{"formula": "Zr6IrSn2", "sg": "P-62m", "case": "Ga substituting for Sn, 1 in 6", "xc": "HSE06", "density of states within about 0.4 eV of the Fermi level [states/eV per atom]": 0.719}
{"formula": "Ag2CuSbSe4", "sg": "I-42m", "case": "Mg replacing Ag (Mg_Ag), 1/8 substitution", "xc": "LDA", "density of states within about 0.4 eV of the Fermi level [states/eV per atom]": 0.366}
{"formula": "Mg14YMn", "sg": "P-6m2", "case": "Cd replacing Mg (Cd_Mg) (next to 12 Mg), 1/42 substitution", "xc": "r2SCAN", "density of states within about 0.4 eV of the Fermi level [states/eV per atom]": 0.477, "spin polarisation near the Fermi level [%]": -11.47, "net spin moment of the cell [μB]": 14.46, "largest spin moment on one atom [μB]": 4.181}
{"formula": "CaMgIn", "sg": "P31m", "xc": "PBEsol", "density of states within about 0.4 eV of the Fermi level [states/eV per atom]": 0.565}
{"formula": "VNb2TaC4", "sg": "R-3m", "case": "B substituting for C (next to 3 Nb and 3 Ta), 1 in 16", "xc": "HLE17", "density of states within about 0.4 eV of the Fermi level [states/eV per atom]": 0.461}
{"formula": "Mn3Co2Pt2Ni5", "sg": "Pm", "case": "Au replacing Pt (Au_Pt) (next to 4 Co, 4 Mn, 2 Ni and 2 Pt), 1/4 substitution", "xc": "GAM", "density of states within about 0.4 eV of the Fermi level [states/eV per atom]": 0.991, "spin polarisation near the Fermi level [%]": -52.83, "net spin moment of the cell [μB]": 35.79, "largest spin moment on one atom [μB]": 3.589}
{"formula": "FeB-type titanium monosilicide", "sg": "Pnma", "case": "Mg replacing Si (Mg_Si), doped with 12.5% magnesium", "xc": "r²SCAN+D3(BJ)-ATM", "density of states within about 0.4 eV of the Fermi level [states/eV per atom]": 0.508}
{"formula": "cobalt(II) selenide", "sg": "P-3m1", "xc": "MGGAC", "density of states within about 0.4 eV of the Fermi level [states/eV per atom]": 0.951}
{"formula": "Ca3Ga5", "sg": "P2_1/m", "xc": "WC", "density of states within about 0.4 eV of the Fermi level [states/eV per atom]": 0.322}
{"formula": "Au3Cu4InSn8", "sg": "P3m1", "case": "neutral Sn vacancy (V_Sn) (site 4 of 8), supercell of 48 atoms", "xc": "AM05", "density of states within about 0.4 eV of the Fermi level [states/eV per atom]": 0.407}
{"formula": "DyNi2P2", "sg": "I4/mmm", "xc": "r2SCAN", "density of states within about 0.4 eV of the Fermi level [states/eV per atom]": 0.824, "spin polarisation near the Fermi level [%]": -58.93, "largest spin moment on one atom [μB]": 4.822}
{"formula": "ZnIn2", "sg": "Fm-3m", "case": "Ag replacing In (Ag_In), 1/16 substitution", "xc": "TM", "remark": "doubtful", "density of states within about 0.4 eV of the Fermi level [states/eV per atom]": 0.377}
{"formula": "Bi2Te3-type diindium tritelluride", "sg": "R-3m", "case": "Si replacing In (Si_In), 1/14 substitution", "xc": "rVV10", "density of states within about 0.4 eV of the Fermi level [states/eV per atom]": 0.401}
{"formula": "SrMg4Pd2", "sg": "P4_2/mnm", "xc": "r2SCAN", "density of states within about 0.4 eV of the Fermi level [states/eV per atom]": 0.404}
{"formula": "Ni5Al3", "sg": "Cmmm", "xc": "optB88-vdW", "density of states within about 0.4 eV of the Fermi level [states/eV per atom]": 0.448}
{"formula": "Mg4LaZn", "sg": "Pmma", "case": "neutral Zn vacancy (V_Zn), supercell of 24 atoms", "xc": "optB86b-vdW", "density of states within about 0.4 eV of the Fermi level [states/eV per atom]": 0.651}
{"formula": "Mo2AlC", "sg": "R3m", "case": "Nb substituting for Mo (site 2 of 2), 1 in 14", "xc": "PBEsol", "density of states within about 0.4 eV of the Fermi level [states/eV per atom]": 0.564}
{"formula": "TaRh2Zn", "sg": "I4/mmm", "case": "Pt replacing Rh (Pt_Rh), 1/16 substitution", "xc": "LDA", "density of states within about 0.4 eV of the Fermi level [states/eV per atom]": 0.352}
{"formula": "CaPdSn", "sg": "P31m", "case": "Cu replacing Pd (Cu_Pd) (next to 6 Ca and 3 Sn), 1/9 substitution", "xc": "HSE06", "density of states within about 0.4 eV of the Fermi level [states/eV per atom]": 0.390}
{"formula": "Hf2GaBi3", "sg": "P-4m2", "case": "neutral O in an interstitial position (O_i), supercell of 24 atoms", "xc": "HSE06", "density of states within about 0.4 eV of the Fermi level [states/eV per atom]": 0.360}
{"formula": "1T-SiTe2", "sg": "P-3m1", "case": "Br substituting for Te, 1 in 18", "xc": "r²SCAN+rVV10", "density of states within about 0.4 eV of the Fermi level [states/eV per atom]": 0.336}
{"formula": "ZrNb2Fe9", "sg": "R-3m", "case": "neutral Nb vacancy (V_Nb), supercell of 36 atoms", "xc": "r2SCAN", "density of states within about 0.4 eV of the Fermi level [states/eV per atom]": 0.665, "spin polarisation near the Fermi level [%]": -8.57, "net spin moment of the cell [μB]": 52.09, "largest spin moment on one atom [μB]": 2.409}
{"formula": "Ni5Ru3", "sg": "Amm2", "xc": "vdW-DF3-opt1", "density of states within about 0.4 eV of the Fermi level [states/eV per atom]": 1.571}
{"formula": "HgInCl", "sg": "I4/mmm", "case": "Zn substituting for Hg, 10% Zn", "xc": "HSE06", "remark": "doubtful: the k-mesh, or the interpolation on it, may be too coarse", "density of states within about 0.4 eV of the Fermi level [states/eV per atom]": 0.085}
{"formula": "Zr8SeS3", "sg": "Imm2", "xc": "r2SCAN", "remark": "doubtful: the average over energy may be far from the value at the Fermi level itself, and can even change the other way", "density of states within about 0.4 eV of the Fermi level [states/eV per atom]": 0.507}
{"formula": "tetrataenite (NiFe)", "case": "Ir replacing Fe (Ir_Fe), 1/16 substitution", "xc": "r2SCAN", "density of states within about 0.4 eV of the Fermi level [states/eV per atom]": 0.611, "spin polarisation near the Fermi level [%]": -51.90, "net spin moment of the cell [μB]": 54.86, "largest spin moment on one atom [μB]": 3.010}
{"formula": "Ba2SrAg", "sg": "Pnma", "xc": "BLYP", "density of states within about 0.4 eV of the Fermi level [states/eV per atom]": 1.045}
{"formula": "Hf2O", "sg": "Pnnm", "xc": "HSE06", "density of states within about 0.4 eV of the Fermi level [states/eV per atom]": 0.236}
{"formula": "ScZr4Ni5Sn5", "sg": "R3m", "case": "neutral Sn vacancy (V_Sn) (site 3 of 5), supercell of 45 atoms", "xc": "SOGGA11", "remark": "doubtful: the average over energy may be far from the value at the Fermi level itself, and can even change the other way", "density of states within about 0.4 eV of the Fermi level [states/eV per atom]": 0.456}
{"formula": "CuMn2Sn2", "sg": "Pmma", "case": "Al replacing Sn (Al_Sn) (6-fold site), doped with 25% aluminum", "xc": "TPSS", "density of states within about 0.4 eV of the Fermi level [states/eV per atom]": 0.678, "spin polarisation near the Fermi level [%]": -28.84, "net spin moment of the cell [μB]": 10.68, "largest spin moment on one atom [μB]": 2.987}
{"formula": "Pd2Au3In", "sg": "Fddd", "xc": "MGGAC", "density of states within about 0.4 eV of the Fermi level [states/eV per atom]": 0.304}
{"formula": "Y2Zn2In", "sg": "P4/mbm", "case": "La replacing Y (La_Y), 1/12 substitution", "xc": "PBEsol", "density of states within about 0.4 eV of the Fermi level [states/eV per atom]": 0.766}